Computed values

PBE0-D3(BJ) predicts that gaseous CdCl has an interatomic distance between the central cadmium atom and the chlorine atom of the ligand of 2.355 Å, an IAO partial charge of the central Cd atom of 0.75 e and a Bader charge of the central Cd atom of 0.58 e.